First-principles data

| Crystal | Symmetry | Case | Method | Result | expt. |
|---|---|---|---|---|---|
| triclinic In2GaAlSiTe4 | P1 | - | AMSET without the carriers' screening of phonons (r²SCAN's bands fitted to HSE06's, with spin-orbit coupling) | Seebeck coefficient calculated with AMSET at 600 K and an electron concentration of 10¹⁹ cm⁻³ -443 μV/K; inverse electron lifetime due to polar phonons in the impurity-free crystal at 600 K 67.7 per ps; relative contribution of polar optical phonons to electron scattering in the pure crystal at 600 K 81 %; σ (AMSET, n_e = 10¹⁹ cm⁻³, T = 600 K) 69 S/cm | - |
| TaSiN3 | C2/m | - | r2SCAN | mass density 7.73 g cm⁻³; E_hull (compound itself excluded from the hull) 144 meV atom⁻¹; cohesive energy 6.53 eV/atom | - |
| hexagonal beryllium telluride | P63mc | - | full matrix elements in PBEsol, on HSE06's bands | hole mobility μ_h (full matrix elements) 620 cm²/Vs | - |
| (110) tetragonal Ta2NbB2 surface | P4/mbm | - | r2SCAN | surface energy γ 3.5 J/m² | - |
| orthorhombic Rb2NaIn3Te6 | Ibam | gap: own, wavelength: 248, period: 100, width: 30, height: 150 | r²SCAN+rVV10, with independent particles | film refractive index at 248 nm 2.63; film extinction coefficient at 248 nm 1.87 | - |
| Cu2TiTe3 | Pmmn | temperature: 600, bands: hse06, carriers: holes, doping: 19 | strained cells' levels (r²SCAN, without spin-orbit coupling) | valence-band deformation potential 2.2 eV | - |
| chalcopyrite InAlAs2 | I-42d | donors: 5, acceptors: 5, bias: 0.3 | Kwant, on bands from HSE06 with spin-orbit coupling | tunnelling current density under 0.3 V reverse bias 4.3 log₁₀ of A/cm²; zero-bias tunneling resistance -4.2 log₁₀ of Ω cm²; forward-bias peak tunneling current 2.6 log₁₀ of A/cm² | - |
| δ-molybdenum mononitride | P63mc | - | r²SCAN+rVV10 | formation energy from the elements -0.6 eV/atom | MoN (phase not stated): formation enthalpy -70 kJ/mol, or -0.363 eV/atom |
| trigonal Sc3Zr4Tc16Al | P3m1 | - | PBEsol | magnetic moment per atom 0.0 μ_B/atom | - |
| orthorhombic Ba3TiO5 | Amm2 | - | r2SCAN | magnetic moment per atom 0.0 μ_B/atom | - |
| trigonal Hf2CBr2 | P-3m1 | - | r²SCAN+D4 | magnetic moment per atom 0.0 μ_B/atom | - |
| cubic calcium perrhenate | P213 | - | G0W0 with spin-orbit coupling | calculated band gap E_g 7.8 eV | - |
| orthorhombic Y4Cr2NbSbO14 | P2221 | - | r²SCAN+U, at 300 K with vibrations | r2SCAN+U volume at 300 K including vibrational effects 12.18 Å3/atom | - |
| Zr3TaC4 | Pm-3m | (100) surface | r2SCAN | surface energy γ 1.6 J/m² | - |
| monoclinic CdSb2S4 | C2/m | - | r²SCAN+rVV10 | formation energy from the elements -0.4 eV/atom | - |
| tetragonal CuAu3Ga4Te8 | P-4 | - | r²SCAN+rVV10 | average volume per atom 29 Å3/atom | - |
| triclinic TiV3O8 | P1 | - | r²SCAN+U | thermal-conductivity-weighted median phonon mean free path Λ_50 at 300 K (Boltzmann transport, r2SCAN with Hubbard U) 37.8 nm; 4-phonon to total scattering rate ratio τ_4ph⁻¹/τ_tot⁻¹ for heat-carrying modes (phonon BTE, r2SCAN+U, 300 K) 3.9 % | - |
| monoclinic Li2CrO3 | C2/m | - | r²SCAN+U | mass density 3.83 g cm⁻³; E_hull (compound itself excluded from the hull) 35 meV atom⁻¹ | - |
| MgAl2Se4 spinel | - | - | r²SCAN+rVV10 | magnetic moment per atom 0.0 μ_B/atom | - |
| triclinic CsZnVO4·H2O | P1 | - | a fit to the RPA's screening (on r²SCAN's bands) | range-separation parameter of the model dielectric function 1.32 Å⁻¹ | - |
| tetragonal Sc2ZrC4 | P4/mmm | spin-orbit: if heavy | linear response in r²SCAN | electron-phonon coupling parameter λ_el-ph 0.41 | - |
| monoclinic yttrium molybdate | C2/c | temperature: 300 | Boltzmann equation in r²SCAN | Tr(κ_L)/3 at 300 K from DFT (r2SCAN) and the Boltzmann transport equation 1.45 W/(m K); lowest directional κ_L at 300 K (r2SCAN, phonon BTE) 1.34 W/(m K); highest-to-lowest directional ratio of lattice thermal conductivity κ_l at 300 K obtained by solving the BTE with r2SCAN force constants 1.13; r2SCAN average phonon linewidth-to-frequency ratio at 300 K 4.1 %; proportion of κ_L due to wave-like phonon tunnelling at 300 K (Boltzmann equation, r2SCAN) 38.00 % | - |
| TlCu3S2 | P-3m1 | - | HSE06 | calculated band gap E_g 1.7 eV | - |
| tetragonal KNbO2F | P4/mmm | - | r2SCAN | compression modulus 144 GPa | - |